{"compound": "LaY₅Sb₆", "space_group": "#12", "system": "applied [100]–[010] shear of +1.5%", "method": "MS1", "near-Fermi-level density of states (DOS, window half-width ≈ 0.4 eV) [states/eV per atom]": 0.144}
{"compound": "BaLuAgS₃", "space_group": "#63", "system": "+0.5% biaxial strain parallel to (001)", "method": "r2SCAN", "average volume per atom [Å^3/atom]": 24.0}
{"compound": "BaSnHf₂O₆", "space_group": "#25", "method": "r2SCAN", "average volume per atom [Å^3/atom]": 14.3}
{"compound": "Fe-langasite Sr₃Fe₃Si₂NbO₁₄", "system": "magnetic configuration: parallel", "method": "r2SCAN", "magnetization M [Bohr magnetons per atom]": 0.65}
{"compound": "ZnHgAs₂P₂", "space_group": "#5", "system": "ordered, space group C2, 83% unlike pairs", "method": "PBEsol", "average volume per atom [Å^3/atom]": 21.4}
{"compound": "La₂Sb₂Te₃", "space_group": "#166", "method": "r2SCAN+rVV10", "calculated density [g/cm^3]": 6.552, "average nearest-neighbour interatomic distance [Å]": 3.153, "unit-cell parameter a [Å]": 4.075, "unit cell dimension c [Å]": 47.80, "average distance from the La site to its 3 nearest neighbors [Å]": 3.184}
{"compound": "Sr2Pb4O4BrCl3", "space_group": "P1", "method": "r2SCAN+rVV10", "unit-cell parameter a [Å]": 6.947, "unit cell dimension b [Å]": 7.014, "unit cell dimension c [Å]": 7.809, "calculated density [g/cm^3]": 6.132, "average nearest-neighbour interatomic distance [Å]": 2.477, "shortest Cl nearest-neighbour distance [Å]": 2.867}
{"compound": "La₂CuP₂O", "space_group": "#12", "system": "-0.5% biaxial strain parallel to (001)", "method": "PBEsol", "average volume per atom [Å^3/atom]": 19.3}
{"compound": "tetragonal bismuth(III) oxyiodide", "method": "HSE06+D3(BJ)", "calculated min. direct gap [eV]": 2.655, "experiment": "smallest direct gap = 1.94 eV (298 K, optical absorption)"}
{"compound": "ordered In₀.₇₅Ga₀.₂₅N", "space_group": "#166", "method": "MACE-MPA-0 (machine-learned potential)", "enthalpy of formation [eV/atom]": 0.21}
{"compound": "Pd₁₂AuSn₃", "space_group": "#123", "system": "under uniaxial strain of +1% in the [001] direction", "method": "r2SCAN", "average volume per atom [Å^3/atom]": 16.0}
{"compound": "FeCoO₄", "space_group": "#44", "method": "r2SCAN", "near-Fermi-level density of states (DOS, window half-width ≈ 0.4 eV) [states/eV per atom]": 0.335, "DOS spin polarization near E_F [%]": -53.11, "highest spin magnetic moment among all atomic sites [μB]": 1.707}
{"compound": "Y3GaO6", "space_group": "Cmc21", "method": "r2SCAN", "photon energy at which the absorption coefficient reaches 10 μm⁻¹ [eV]": 5.384, "optical reflectivity at a wavelength of 589 nm [%]": 11.05, "refractive index at a wavelength of 589 nm": 1.996, "absorption index k at 589 nm": 0.000, "refractive index at a wavelength of 193 nm": 2.510, "absorption index k at 193 nm": 0.565}
{"compound": "MgCd₃S₂Se₂", "space_group": "#160", "method": "PBEsol", "average volume per atom [Å^3/atom]": 25.9}
{"compound": "Zn₂Ga₃AlO₈", "space_group": "#166", "system": "applied [1-100]–[0001] shear of +1.8%", "method": "r2SCAN", "remark": "doubtful", "directionally averaged hole effective mass (harmonic mean) [m0]": 1.804}
{"compound": "Mg2AlSi2", "space_group": "Immm", "method": "r2SCAN", "calculated density [g/cm^3]": 2.438, "average nearest-neighbour interatomic distance [Å]": 2.575, "unit-cell parameter a [Å]": 3.958, "unit cell dimension b [Å]": 5.546, "unit cell dimension c [Å]": 8.178, "average distance from the Mg site to its 15 nearest neighbors [Å]": 3.149}
{"compound": "Mn2CrSi", "space_group": "I4/mmm", "method": "r2SCAN", "remark": "doubtful: it relaxed to a cell whose proportions differ from the given one's by over 8%", "near-Fermi-level density of states (DOS, window half-width ≈ 0.2 eV) [states/eV per atom]": 0.480, "DOS spin polarization near E_F [%]": 8.41, "highest spin magnetic moment among all atomic sites [μB]": 2.803, "atomic orbital magnetic moment (most magnetic element) [μB]": 0.010}
{"compound": "NbWTe4", "system": "sheet, +1% uniaxial strain in its plane, at right angles to a shortest lattice vector", "method": "r2SCAN", "near-Fermi-level density of states (DOS, window half-width ≈ 0.2 eV) [states/eV per atom]": 0.592, "strain energy E_s [meV/atom]": 0.751, "σ_2D (uniaxial, tensile positive) [N/m]": 0.790}
{"compound": "BaMnNiP₂", "space_group": "#119", "method": "PET-OMAD-S (machine-learned potential)", "average volume per atom [Å^3/atom]": 17.7}
{"compound": "Pt2Ge3Si", "space_group": "Aem2", "method": "PET-OMat-S (machine-learned potential)", "lowest zone-centre optic mode frequency (negative when imaginary) [cm⁻¹]": 25.37}
{"compound": "YScGe", "space_group": "I4/mmm", "method": "PET-OMat-S (machine-learned potential)", "average volume per atom [Å^3/atom]": 23.4}
{"compound": "TiNbSe₂Te₂", "space_group": "#12", "method": "LDA", "remark": "doubtful: it includes the strain energy of another functional's geometry", "enthalpy of formation [eV/atom]": -0.72}
{"compound": "Cd₃Hg₅S₇Se", "space_group": "#156", "method": "r2SCAN", "unit-cell parameter a [Å]": 4.207, "unit cell dimension c [Å]": 27.48, "calculated density [g/cm^3]": 6.479, "average nearest-neighbour interatomic distance [Å]": 2.565}
{"compound": "MoPd₈", "space_group": "#139", "system": "-0.75% biaxial strain parallel to (001)", "method": "MEAM (force field)", "strain energy E_s [meV/atom]": 0.870, "mean in-plane stress σ_∥ (positive = tensile) [GPa]": -1.273}
{"compound": "Pb₂Y₂ZnW₂O₁₂", "space_group": "#148", "method": "HSE06", "calculated E_g [eV]": 3.72}
{"compound": "ordered GaAs₀.₂Sb₀.₈", "space_group": "#82", "method": "PBEsol", "B_0 [GPa]": 54}
{"compound": "double perovskite Ba₂YSbO₆", "space_group": "#225", "method": "SCAN+rVV10", "photon energy at which the absorption coefficient reaches 10 μm⁻¹ [eV]": 5.798, "optical reflectivity at a wavelength of 589 nm [%]": 11.43, "refractive index at a wavelength of 589 nm": 2.022, "absorption index k at 589 nm": 0.000, "refractive index at a wavelength of 193 nm": 2.870, "absorption index k at 193 nm": 0.713}
{"compound": "B2 TaRu", "space_group": "#221", "system": "at a pressure of 1.5 GPa", "method": "AM05+SOC", "near-Fermi-level density of states (DOS, window half-width ≈ 0.2 eV) [states/eV per atom]": 1.512, "⟨v_F⟩ [10⁵ m/s]": 3.403}
{"compound": "Cu2CoI4", "space_group": "Fmm2", "system": "+0.75% biaxial strain in the (001) plane", "method": "HSE06", "calculated E_g [eV]": 2.36}
{"compound": "WV₄C₅", "space_group": "#156", "method": "HSE06", "calculated E_g [eV]": 0.00}
{"compound": "CaBi₂O₆", "space_group": "#162", "method": "r2SCAN", "enthalpy of formation [eV/atom]": -1.50}
{"compound": "BaSnBi2", "space_group": "Cmcm", "system": "+3% biaxial strain in the (100) plane", "method": "PBEsol", "near-Fermi-level density of states (DOS, window half-width ≈ 0.2 eV) [states/eV per atom]": 0.475, "strain energy E_s [meV/atom]": 7.781, "mean in-plane stress σ_∥ (positive = tensile) [GPa]": 1.180}